Computed values

When the (001) face of Sc2InN3 (space group Pmmn) (t_film = 9.6 Å) is calculated with r2SCAN, the EA is 4.52 eV. We ran vdW-DF-C09 on the (010) face of BaYCuSe3 (space group P2_1/m) (t_film = 4.1 Å) and found that its EA is 2.51 eV. When the (11-20) surface of InGa3N2As2 (space group P3m1) (7.2 Å film) is calculated with HSE06, the EA is 4.05 eV. When the (11-20) face of KScSe2 (space group P-3m1) (t_film = 13.7 Å) is calculated with LDA, the EA is 3.20 eV. When the (10-10) face of strontium nickelate (space group P6_3mc) (t_film = 13.9 Å) is calculated with r²SCAN+rVV10, the EA is 2.89 eV. When the (010) face of SnTiO3 (space group P2_1/m) (t_film = 5.6 Å) is calculated with r²SCAN+rVV10, the EA is 2.95 eV. We ran r2SCAN on the (100) face of stannite Cu2HgGeTe4 (space group I-42m) (t_film = 6.1 Å) and found that its EA is 4.43 eV. When the (11-20) face of CsMnVCl6 (space group P312) (t_film = 12.6 Å) is calculated with HSE06, the EA is 4.78 eV. When the (100) surface of MgPb4Se5 (space group C2/m) (6.1 Å film) is calculated with vdW-DF-C09, the EA is 3.50 eV. When the (100) face of Mg2HgZnS4 (space group I-42m) (t_film = 8.5 Å) is calculated with PBEsol, the EA is 4.27 eV. When the (100) surface of LaZnPO (space group P4/nmm) (12.0 Å film) is calculated with HSE06, the EA is 2.23 eV. We ran HSE06 on the (110) face of CsInBr3 (space group Fm-3m) (t_film = 8.0 Å) and found that its EA is 3.59 eV.